Computed values

r2SCAN+rVV10 gives a polar o-phase (Pca21) HfO₂ (011) film with 8 layers of metal ions and vacuum on both sides (polar axis c, with 1 × (O²⁻ added on the positive face and O²⁻ taken off on the negative face) per 37 Å² cell) (remark: not checked against measurements; it may have no barrier to the lower form; only metastable) an avg. cation Bader charge, cation layer no. 7 from positive polar face of 2.64 e and an avg. cation Bader charge, cation layer no. 8 from positive polar face of 2.58 e.
r2SCAN+rVV10 gives an unsupported (011) nanosheet comprising 8 cationic layers of m-Hf₀.₅Zr₀.₅O₂ (P21/c) (Hf and Zr in alternate planes, with 1 × (O replaced by NH) on each face per 38 Å² cell) (remark: not checked against measurements; sensitive to the arrangement of H) a mean Bader charge of the cations in cation layer 7 from the higher-vacuum-level face of 2.64 e and a mean Bader charge of the cations in cation layer 8 from the higher-vacuum-level face of 2.56 e.
r2SCAN+rVV10 gives a polar o-phase (Pca21) ZrO₂ (011) film with 8 layers of metal ions and vacuum on both sides (polar axis c, with 3 × (O replaced by 2 F) on each face per 38 Å² cell) (remark: not checked against measurements) an avg. cation Bader charge, cation layer no. 7 from positive polar face of 2.71 e and an avg. cation Bader charge, cation layer no. 8 from positive polar face of 2.76 e.